{"compound": "Cd2Zn2Se3Te", "space_group": "No. 8", "method": "HSE06 hybrid DFT", "calculated band gap [eV]": 1.70}
{"compound": "Mg5Y", "space_group": "No. 65", "system": "+1.2% [001]/[100] shear strain", "method": "HSE06 hybrid DFT", "calculated band gap [eV]": 0.00}
{"compound": "NbMo3", "space_group": "No. 225", "method": "HSE06 hybrid DFT", "calculated band gap [eV]": 0.00}
{"compound": "Co4Si", "space_group": "No. 87", "system": "-1.5% [001] uniaxial strain, lateral dimensions fixed", "method": "BEEF-vdW", "calculated band gap [eV]": 0.00}